Computed values

When BaSrTi2O6 (space group Amm2) is calculated with GGA-PBEsol, the unit-cell edge length a is 7.856 Å, the unit-cell parameter b is 5.594 Å, the cell length c is 5.606 Å, the mass per unit volume is 5.617 g/cm³ and the mean distance to the closest neighbouring atom is 2.068 Å. When Al2 Ga1 N4 Sc1 (space group P3m1) ((0001) plane strained biaxially by -1%) is calculated with GGA-PBEsol, the volume is 11.5 Å3/atom. When rock-salt AgCl (space group Fm-3m) is calculated with SCAN, the computed lowest direct bandgap is 3.495 eV. Experimentally, it has a smallest direct gap of 5.15 eV (single crystal, direct transition at zone centre). When O8 Si1 Zr3 (space group P-43m) (in the Zr3TiO8 lattice) is calculated with GGA-PBEsol, the mean distance to the closest neighbouring atom is 1.917 Å and the mean distance between the silicon site and the 4 closest atoms is 1.690 Å.